Simulation summary

| Formula | Symmetry | Functional | Remark | Result |
|---|---|---|---|---|
| barium gadolinium zinc oxide (BaGd2ZnO5) | #62 | PBE+D3 | of the electrons alone, at long wavelengths | index of refraction 2.20; Δn 0.0334 |
| full-Heusler MnFe2Si | - | revTPSS | - | formation energy from the elements -0.43 eV/atom |